According to r2SCAN, Ti at the Σ13 (431)[-111] symmetric tilt grain boundary in fcc Cu (substituting for Cu 1.6 Å from the boundary plane, one solute atom per 0.98 nm²) (remark: this method missed its lab check) has an energy of the segregated solute minus that of the solute on a substitutional site in bulk Cu of -0.42 eV. At the CCSD(T)//ωB97X-D3(BJ) level, gaseous B(NH2) (name: amidoboron) shows a vertical ionisation energy (VIE) of 9.14 eV.